Calculated properties

compound, space group, system, functional, remark, result
BiCu₂O₂Se₂Y, No. 8, -, GGA-PBEsol, -, reciprocal of the direction-averaged inverse hole effective mass 0.567 m₀; ΔE vs. P4mm order 5.173 meV atom⁻¹
PbCd3SeTe3, Pmm2, +1% biaxial strain in the (001) plane, WC, doubtful, reciprocal of the direction-averaged inverse hole effective mass 0.804 m₀
MgIn2SiN4, I-42m, +1.6% biaxial strain in the (001) plane, LAK, -, reciprocal of the direction-averaged inverse hole effective mass 0.914 m₀
cubic SrTiO3, Pm-3m, +3% shear strain between [001] and [110], vdW-DF-C09, -, reciprocal of the direction-averaged inverse hole effective mass 1.149 m₀; strain energy per atom 4.077 meV atom⁻¹; σ_shear 3.679 GPa
indium aluminum arsenide (In₂AlAs₃), No. 8, -, GGA-PBEsol, -, reciprocal of the direction-averaged inverse hole effective mass 0.078 m₀
MgPb₂SSe₂, No. 107, -, r²SCAN, -, reciprocal of the direction-averaged inverse hole effective mass 0.408 m₀
La₄O₄S₃Se, No. 8, at 6 GPa, GGA-PBEsol, doubtful, reciprocal of the direction-averaged inverse hole effective mass 0.833 m₀
magnesium mercury zinc telluride (MgHg₂Zn₃Te₆), No. 156, -3.6% biaxial strain in the (10-10) plane, r²SCAN, -, "reciprocal of the direction-averaged inverse hole effective mass 0.233 m₀; strain energy per atom 20.15 meV atom⁻¹; average in-plane normal stress (+ tensile, − compressive) -2.809 GPa"
Al₂As₄In₄PSb, No. 8, -, HLE16, -, reciprocal of the direction-averaged inverse hole effective mass 0.149 m₀
C₁₆H₄Cl₄N₄, No. 2, "+1% biaxial strain in the (010) plane, other dimensions held", rVV10, doubtful, reciprocal of the direction-averaged inverse hole effective mass 1.312 m₀
Ag₄Be₂GeSe₈Si, No. 38, -, r²SCAN, doubtful, reciprocal of the direction-averaged inverse hole effective mass 0.269 m₀
calcium zirconium oxide (CaZrO₃), No. 38, -, WC, -, reciprocal of the direction-averaged inverse hole effective mass 1.516 m₀
C28H22O2S4, P21/c, at 2 GPa, SCC-DFTB+LJ (tight binding), -, reciprocal of the direction-averaged inverse hole effective mass 2.932 m₀
GaAl2P3, Cc, -1% uniaxial strain along [100], GGA-PBEsol, -, "reciprocal of the direction-averaged inverse hole effective mass 0.324 m₀; strain energy per atom 0.841 meV atom⁻¹; uniaxial stress (+ tensile, − compressive) -1.271 GPa"
Br₂CuFeI₂, No. 1, -2% biaxial strain in the (010) plane, r2SCAN+rVV10, doubtful, reciprocal of the direction-averaged inverse hole effective mass 1.615 m₀
Ba3SrO4, Amm2, -, GGA-PBEsol, -, reciprocal of the direction-averaged inverse hole effective mass 1.924 m₀